clean Cu(111), inhibitor layer of trimethylamine (bound by NMe3 → C3H8N* + ½ H2), in-plane cell area 1.48 nm² / r2SCAN+rVV10 (remark: this method missed its lab check on layers' densities and losses; the full layer is unfavourable at 200 °C and 100 Pa; this layer may not form) / reaction energy per added molecule (from 2 to 2.7 per nm²): 0.30 eV / reaction energy per added molecule (from 2.7 to 3.4 per nm²): 0.80 eV
OH-terminated amorphous Al₂O₃ (7.2 OH nm⁻²), inhibitor layer of butyltrihydroxysilane (bound by Si(nBu)(OH)3 + OH* → SiC4H11O3* + H2O), in-plane cell area 1.11 nm² / rev-vdW-DF2//r2SCAN+rVV10 (remark: r2SCAN+rVV10 missed its lab check on layers' densities and losses; one patch of a glass that a learned potential made; sensitive to the site; the slab has a lower form) / reaction energy per added molecule (from 0 to 0.9 per nm²): -1.31 eV / reaction energy per added molecule (from 0.9 to 1.8 per nm²): -0.91 eV / reaction energy per added molecule (from 1.8 to 2.7 per nm²): -0.93 eV / reaction energy per added molecule (from 2.7 to 3.6 per nm²): -0.89 eV / reaction energy per added molecule (from 3.6 to 4.5 per nm²): 0.15 eV
amorphous HfO2 with 6.7 OH per nm², inhibitor layer of aniline (bound by aniline + OH* → C6H6N* + H2O), 1.19 nm² cell / rev-vdW-DF2//r2SCAN+rVV10 (remark: r2SCAN+rVV10 missed its lab check on layers' densities and losses; one patch of a glass that a learned potential made) / reaction energy per added molecule (from 0 to 0.8 per nm²): 0.34 eV / reaction energy per added molecule (from 0.8 to 1.7 per nm²): 0.30 eV / reaction energy per added molecule (from 1.7 to 2.5 per nm²): 0.36 eV / reaction energy per added molecule (from 2.5 to 3.3 per nm²): 0.30 eV
methylated amorphous SiO₂ as a model for SiOCH, with 2.8 Si–CH₃ nm⁻² and 1.4 OH nm⁻², inhibitor layer of butanoic acid (bound by nPrCOOH + OH* → C4H7O2* + H2O), in-plane cell area 1.45 nm² / r2SCAN+rVV10 (remark: this method missed its lab check on layers' densities and losses; another form might fill its gaps; one patch of a glass that a learned potential made; the slab may have a lower form) / reaction energy per added molecule (from 0 to 0.7 per nm²): -0.14 eV / reaction energy per added molecule (from 0.7 to 1.4 per nm²): 0.77 eV
bare W(110), ordered monolayer of the phosphonic acid C4H11O3P (R-PO(OH)2 → RPO3* + H2, R = butyl) / optB88-vdW on rev-vdW-DF2 geometries (remark: not checked against measurements; a small difference, which magnifies errors) / reaction energy per added molecule (on going from 3.54 to 4.04 per nm², negative if favourable): -3.9 eV / reaction energy per added molecule (on going from 4.04 to 4.72 per nm², negative if favourable): -4.2 eV
bare Ru(0001), ordered monolayer of the phosphonic acid C8H19O3P (R-PO(OH)2 → RPO3* + H2, R = octyl) / r2SCAN+rVV10 on rev-vdW-DF2 geometries (remark: not checked against measurements; a small difference, which magnifies errors) / reaction energy per added molecule (on going from 3.17 to 3.97 per nm², negative if favourable): -3.5 eV / reaction energy per added molecule (on going from 3.97 to 4.54 per nm², negative if favourable): -2.6 eV
bare Mo(110), inhibitor layer of thiophene (bound by thiophene → C4H4S*), 1.54 nm² cell / RPBE//r2SCAN+rVV10 (remark: r2SCAN+rVV10 missed its lab check on layers' densities and losses; a denser layer of further products may form) / reaction energy per added molecule (from 2 to 2.6 per nm²): -2.14 eV
bare anatase TiO2(101), ordered monolayer of the thiol C11H22S (R-SH → RS* + H*, R = undec-10-enyl, H* on a surface anion) / rev-vdW-DF2 (remark: not checked against measurements; a small difference, which magnifies errors; at one density or more, protons moved, so the layer isn't quite the equation's product) / reaction energy per added molecule (on going from 2.58 to 3.45 per nm², negative if favourable): -1.4 eV / reaction energy per added molecule (on going from 3.45 to 5.17 per nm², negative if favourable): -1.4 eV
unfunctionalized TiN(100), ordered monolayer of the amine C6H7N (R-NH2 → RNH2*, R = phenyl) / rev-vdW-DF2 (remark: not checked against measurements; a small difference, which magnifies errors) / reaction energy per added molecule (on going from 3.20 to 3.74 per nm², negative if favourable): -0.6 eV / reaction energy per added molecule (on going from 3.74 to 4.48 per nm², negative if favourable): -0.6 eV
amorphous Si3N4 with 4.3 NH2 and 4.3 NH per nm², inhibitor layer of butanal (bound by butanal → C4H8O*, opening a bond of the surface), 1.16 nm² cell / ωB97M-V//r2SCAN+rVV10 (remark: r2SCAN+rVV10 missed its lab check on layers' densities and losses; one more molecule would fit; one patch of a glass that a learned potential made; the slab has a lower form; this layer may not form) / reaction energy per added molecule (from 0 to 0.9 per nm²): -1.63 eV / reaction energy per added molecule (from 0.9 to 1.7 per nm²): -1.06 eV